formula & symmetry & method & result \\
\hline
Al$_3$CoO$_6$ & R-3 & r²SCAN+U & net magnetic moment 0.0 μB per atom \\
AlLiSiO$_4$ & I-4 & HSE06 & calculated least direct gap 7.60 eV \\